{"formula": "AlGaN2 (0001)–YNi interface", "xc": "r²SCAN", "interfacial energy γ [J m-2]": 0.42}
{"formula": "diamond (100)–VNi2 interface", "xc": "r²SCAN", "interfacial energy γ [J m-2]": 3.24}
{"formula": "Ni2Ge on BAs(110)", "xc": "r²SCAN", "interfacial energy γ [J m-2]": 1.27}
{"formula": "β-Ga2O3 (010)–RuGa interface", "xc": "r²SCAN", "interfacial energy γ [J m-2]": 1.42}
{"formula": "YRh on AlGaN2(10-10)", "xc": "r²SCAN", "interfacial energy γ [J m-2]": 0.32}
{"formula": "diamond (111)–Mo3Os interface", "xc": "r²SCAN", "interfacial energy γ [J m-2]": 4.01}
{"formula": "InAlP2 (001)–YNi interface", "xc": "r²SCAN", "interfacial energy γ [J m-2]": -1.41}
{"formula": "Cd on diamond(111)", "xc": "r²SCAN", "interfacial energy γ [J m-2]": 4.00}
{"formula": "ZnSe (001)–IrSi interface", "xc": "r²SCAN", "interfacial energy γ [J m-2]": 1.81}
{"formula": "AlGaAs2 (001)–ScGa interface", "xc": "r²SCAN", "interfacial energy γ [J m-2]": -0.54}
{"formula": "AlGaAs2 (110)–Ni4B3 interface", "xc": "r²SCAN", "interfacial energy γ [J m-2]": 1.22}
{"formula": "ScAs on InGaAs2(001)", "xc": "r²SCAN", "interfacial energy γ [J m-2]": 1.22}
{"formula": "AlN (000-1)–Zr6FeAl2 interface", "xc": "r²SCAN", "interfacial energy γ [J m-2]": 1.68}
{"formula": "SiGe (100)–Zr2Ag interface", "xc": "r²SCAN", "interfacial energy γ [J m-2]": -0.78}
{"formula": "4H-SiC (000-1)–AuSb2 interface", "xc": "r²SCAN", "interfacial energy γ [J m-2]": 1.66}
{"formula": "Cr on Si(110)", "xc": "r²SCAN", "interfacial energy γ [J m-2]": 0.90}
{"formula": "Si (100)–Hf2Ga interface", "xc": "r²SCAN", "interfacial energy γ [J m-2]": 0.14}
{"formula": "ZnO (000-1)–TaCr2 interface", "xc": "r²SCAN", "interfacial energy γ [J m-2]": -1.26}
{"formula": "Zr2Si on ZnO(000-1)", "xc": "r²SCAN", "interfacial energy γ [J m-2]": -6.30}
{"formula": "6H-SiC (0001)–WN interface", "xc": "r²SCAN", "interfacial energy γ [J m-2]": 0.35}
{"formula": "Ga2AsP (001)–NiSi interface", "xc": "r²SCAN", "interfacial energy γ [J m-2]": 1.43}
{"formula": "GaN (000-1)–Y5Si3 interface", "xc": "r²SCAN", "interfacial energy γ [J m-2]": 0.31}
{"formula": "ZrSi on Si(111)", "xc": "r²SCAN", "interfacial energy γ [J m-2]": 0.86}
{"formula": "O-terminated diamond (100)–YCu5 interface", "xc": "r²SCAN", "interfacial energy γ [J m-2]": -4.81}
{"formula": "F-terminated diamond (111)–VN interface", "xc": "r²SCAN", "interfacial energy γ [J m-2]": -4.37}
{"formula": "O-terminated diamond (111)–In interface", "xc": "r²SCAN", "interfacial energy γ [J m-2]": -2.44}
{"formula": "TiIr on Si(110)", "xc": "r²SCAN", "interfacial energy γ [J m-2]": 0.43}
{"formula": "LaZn on 3C-SiC(110)", "xc": "r²SCAN", "interfacial energy γ [J m-2]": 1.51}
{"formula": "HfN on Si(001)", "xc": "r²SCAN", "interfacial energy γ [J m-2]": 1.31}
{"formula": "Ti3Pt5 on Ga2AsSb(001)", "xc": "r²SCAN", "interfacial energy γ [J m-2]": 0.83}
{"formula": "InGaP2 (110)–Cr3Si interface", "xc": "r²SCAN", "interfacial energy γ [J m-2]": 1.67}
{"formula": "GaN (10-10)–YRh2 interface", "xc": "r²SCAN", "interfacial energy γ [J m-2]": 0.90}